Simulation summary

optB88-vdW gives TaHfN (Pm, No. 6) (Pm order with 42% unlike pairs) (remark: doubtful: it includes the strain energy of another functional's geometry) an E_rel (reference: Pm ordering, 50% unlike pairs) of 2.846 meV/atom. PET-OMat-S (machine-learned potential) predicts that SnIn2CoAu4 (Pmm2, No. 25) has a volume of 20 Å^3/atom. DFT (PBE) predicts that FeNi5 (P-3m1) (at 8 GPa) has a magnetization M of 0.9 μB/atom. MACE-MPA-0 (machine-learned potential) predicts that SnZnAc2 (Fm-3m, No. 225) (-0.5% biaxial strain in the (001) plane) (remark: without LO-TO splitting) has an ω_max(Γ) of 103 cm⁻¹. DFT (PBEsol) predicts that ordered Cd0.8Hg0.2S (Imm2, No. 44) has a maximum first-shell bond length around sulfur of 2.543 angstrom. DFT-LDA gives ordered Cd0.25Zn0.75Te (P3m1, No. 156) (+2.4% biaxial strain in the (0001) plane, other dimensions held) a hole eff. mass (directional harmonic avg.) of 0.178 mₑ. DFT (PBEsol) predicts that Ga2Al3PAs4 (R3m, No. 160) has a D_calc of 4.101 g/cc, a mean nearest-neighbour (NN) spacing of 2.427 angstrom, a lattice parameter a of 3.982 angstrom, a cell length c of 48.74 angstrom and an average distance from the Al site to its 4 nearest neighbors of 2.434 angstrom. DFT (PBE) predicts that Sc10Ge3Si3 (P-62m) has a D_calc of 3.913 g/cc, a mean nearest-neighbour (NN) spacing of 2.756 angstrom, a lattice parameter a of 7.925 angstrom, a cell length c of 5.865 angstrom and an average first-shell bond length around the Sc site of 3.020 angstrom. PET-OMat-S (machine-learned potential) predicts that ScBN2 (R3m, No. 160) has a min. optical phonon freq. at Γ (imag. as negative) of -112.5 cm⁻¹. PW91 gives WVSi2 (Pmm2) (+3.6% biaxial strain in the (010) plane, other dimensions held) a near-Fermi-level density of states (DOS, window half-width ≈ 0.2 eV) of 0.665 states/eV per atom and an average Fermi velocity of 3.235 10⁵ m/s. DFT (PBEsol) gives TaLaSn2O6 (Pmm2, No. 25) (remark: without LO-TO splitting) an ω_max(Γ) of 859 cm⁻¹. DFT (PBE) predicts that VNb2TaO10 (P-4, No. 81) (remark: doubtful: it includes the strain energy of another functional's geometry) has a ΔH_f of -2.6 eV atom⁻¹.